Sr₂Ag₄Zn₃In [P-4m2, no. 115], neutral antisite Zn on the Ag sublattice (site 2 of 3), 30-atom supercell, elemental reference states by DFT-PBEsol (remark: doubtful: it relaxed to a cell whose proportions differ from the given one's by over 8%) => defect formation energy 0.06 eV
LaPd₂Ga [R-3m, no. 166] by DFT-PBEsol => mean atomic volume 20.1 Å^3/atom
Ti₇TaC₄ [R3m, no. 160] by DFT-PBEsol => density of electronic states g(E) within roughly 0.4 eV on either side of the Fermi level 0.574 states/eV per atom
La₃Pd₂Ag [R-3c, no. 167] by DFT-PBEsol (remark: without LO-TO splitting) => highest phonon wavenumber at q = 0 (without LO–TO splitting) 151 1/cm
SrSc₄Ni₅ (110) [P4/mmm, no. 123], 6.8 Å thick film by r²SCAN+rVV10 => WF 3.26 eV
Co₃Pd [P4/mmm, no. 123], neutral Pd vacancy, Co-rich case, periodic cell with 32 atoms by DFT-PBEsol => defect formation energy 1.83 eV
SrCaNCl [R3m], (11-20) surface, 7.5 Å film by SCAN+rVV10 => EA 1.47 eV
IrAg₂CuAl₄ (11-20) [P3m1, no. 156], 8.4 Å thick film by DFT (LDA) (remark: doubtful: the cells may differ in a second way, such as a distortion that only some of them made, so their differences needn't come from the stated change) => density of electronic states g(E) within roughly 0.2 eV on either side of the Fermi level 0.331 states/eV per atom
Rb3AuSn4 [Pmmn], Hg substituting for Au, 1 in 4 by DFT-HSE06 (remark: doubtful) => computed largest gap near E_F 0.420 eV
Hf₅In₂, (100)-cut slab, ~13 Å thick ({211} of the parent cubic lattice), outermost Hf replaced by Zr by HSEsol+SOC => density of electronic states g(E) within roughly 0.2 eV on either side of the Fermi level 0.790 states/eV per atom
NiAu, (001)-cut slab, film thickness ~14 Å by optB86b-vdW => density of electronic states g(E) within roughly 0.2 eV on either side of the Fermi level 1.079 states/eV per atom, spin polarisation of the electronic states near the Fermi level -60.64 %, maximum local spin moment 0.487 μ_B
Sr2CoNbO6 [Fm-3m], Hf substituting for Nb, 1 in 4 by DFT-PBEsol => total magnetic moment per cell 1 μ_B, maximum local spin moment 0.238 μ_B